Computed values

We ran DFT-r2SCAN on the (011) surface of CaCuRhO4 in Imma (ending in half a plane of O over 2 O) and found that its work function is 5.11 eV.
We ran DFT-r2SCAN on Ba4Ag3Ga(100) in Pmm2 (terminated by a half layer of Ba2Ag2, with Ba2AgGa beneath) and found that its work function is 2.44 eV.